First-principles data

Task: estimate the HSE06+D3 result for Ba2SOCl2 [C2, no. 5].
Answer: crystallographic density D_x 3.850 g cm⁻³, average distance from each atom to its closest neighbor 2.457 Å, a-axis lattice constant 8.137 Å, unit-cell parameter c 8.078 Å and lattice parameter β (conventional cell) 90.62 degrees

Task: estimate the HSE06 hybrid DFT result for Pt7Cu [Fm-3m, no. 225] (+2% biaxial strain in the (001) plane).
Answer: calculated VBM–CBM gap 0.00 eV

Q: What does r²SCAN+rVV10 give for PbGe3Se6 [Pm, no. 6] (+6.75% shear strain between [100] and [010])?
A: The average distance from each atom to its closest neighbor is 2.549 Å, the shortest center-to-vertex distance in the Se coordination polyhedron is 2.453 Å and the maximum first-shell Se–neighbour separation r_max is 3.535 Å.

Q: What does r2SCAN meta-GGA give for Ti4Ru [R-3m, no. 166]?
A: The density of states N(E) averaged over approximately E_F ± 0.2 eV is 0.888 states/eV per atom.

Task: estimate the r2SCAN meta-GGA result for LaPt4Al2 [I4/mmm, no. 139].
Answer: atomic volume 17.5 Å^3/atom

Q: What does mTASK give for α-Mg2C3 (remark: doubtful)?
A: The m_h* (harmonic average over directions) is 1.248 m_0.

Task: estimate the DFT (PBEsol) result for NpRh2Ge2 [I4/mmm] (+1.5% biaxial strain in the (110) plane).
Answer: atomic volume 17.5 Å^3/atom

Q: What does r2SCAN meta-GGA give for ordered Ba0.5Sr0.5HfO3 [R3m, no. 160] (remark: doubtful)?
A: The m_h* (harmonic average over directions) is 1.247 m_0.